TiVGe (P4/nmm), (100) surface, 10.6 Å film
functional: r2SCAN+rVV10
work function φ: 4.23 eV